First-principles data

PET-OMat-S (machine-learned potential) run on tetragonal Sr2ZrTiO6 (No. 87), Nb_Zr, 1 in 4 finished: substitution energy = 2.18 eV